VMo<sub>2</sub>TaS<sub>8</sub> (vanadium molybdenum tantalum sulfide) [Pmm2, orthorhombic], Bi<sub>Mo</sub> (site 2 of 2), 1 out of 4 by PBEsol+DMFT → largest lasting magnetic moment of any d shell in the paramagnetic regime 0.301 μ_B, largest equal-time local magnetic moment of any d shell 1.804 μ_B
As<sub>3</sub>B<sub>5</sub>Sb<sub>2</sub> [C2, monoclinic], (100) facet, thickness t = 15.7 Å by PET-MAD-S 1.6 (machine-learned potential) → E<sub>surf</sub> 1.7 J m⁻²